Simulation summary

PBEsol ΔSCF on r2SCAN+rVV10 geometries predicts that a surface Ir atom (bonded to H and 9 Ir; 0.1 Å above the adsorbate-free surface's top heavy atom) beside intact adsorbed SiH(NMe2)3 on clean Ir(111) (θ = 0.98 nm⁻²) (remark: its lab check passed, but had no case like this; at best metastable, as a reacted form is lower) has an Ir 4f7/2 core-electron binding energy (CEBE) from EF on a scale anchored to one measured line of 60.57 eV and an Ir 4f7/2 core-level shift with respect to the substrate line of -0.23 eV.